DFT results

Mg4Tl3Ge4 (space group C2/m) by DFT-r2SCAN => V/N 23.3 Å3/atom
AcGeTe6 (space group No. 8), wavelength: 633, thickness: 10 by r²SCAN+D4 => CIELAB chroma C*_ab 7, planar-surface α_s 39 %, daylight transmittance at a film thickness of 10 nm 51 %, spectral bandwidth of optical hyperbolicity 1.02 eV, reflectance contrast between polarisations at 633 nm 51 points
CNOF5 (space group No. 8) by rev-vdW-DF2 => calculated density 1.86 g/cm3, ΔE vs. competing phases 14 meV per atom
Ba2PBr (space group R-3m) by r²SCAN+rVV10 => pressure derivative of the average refractive index (dn/dP) 30.17 10⁻³ per GPa, largest stress-optical coefficient 15.1 per TPa, largest longitudinal-mode acousto-optic figure of merit 48.79 10⁻¹⁵ s³/kg, maximum Brillouin figure of merit n⁷p²/(ρv) 872.2 10⁻⁹ m² s/kg